Compound  Space group  Case  Functional  Result
Mo2Sn3Ge  Fmm2  on the lattice of Mo2Sn3Pb  BEEF-vdW  D(E) averaged from about 0.2 eV below to about 0.2 eV above EF 0.509 states/eV per atom
Mo₂SrSi₂C  P4/mmm  shear strain of +2.4% between the [100] and [001] directions  hybrid DFT (HSE06)  lowest q = 0 optical phonon frequency ν_opt (minus sign if imaginary) 139.8 cm⁻¹
Y₂OH₄  R-3m  -  DFT (PBEsol)  harmonic average of the effective mass of holes over crystal directions 0.073 m_e; shear modulus (VRH average) 67.34 GPa; E_Hill 168.1 GPa; C11 231.8 GPa; C12 83.86 GPa
AlBNP  Pmc2₁  +3% (100) biaxial strain, out-of-plane dimension fixed  DFT-LDA  computed lowest direct bandgap 0.961 eV
Na2PdH6  Fm-3m  +3% uniaxial strain along [001], other dimensions held  r2SCAN+D3(BJ)  lowest q = 0 optical phonon frequency ν_opt (minus sign if imaginary) 142.9 cm⁻¹; average ε∞ 3.326; n_avg (long-wavelength limit, mean over directions) 1.824; extraordinary minus ordinary refractive index -0.002
Sn₄Cs₄Br₅Cl₇  Pm  -  hybrid DFT (HSE06)  average electron effective mass 0.81 m_e
MgCaO₂  P4/nmm  -  r2SCAN-L  formation energy per atom -2.79 eV/atom
Ba2GaAl7  P-4m2  -  DFT (r2SCAN)  calculated density 3.771 g cm⁻³; average nearest-neighbour interatomic distance 2.865 Å; lattice constant a 4.568 Å; lattice constant c 11.25 Å; mean bond length between the Ga site and its 4 nearest neighbours 2.698 Å